formula, space group, system, functional, surface energy [J/m2]
FeRh2In, Fm-3m, "(110) surface, 4.4 Å film", GGA-PBEsol, 1.7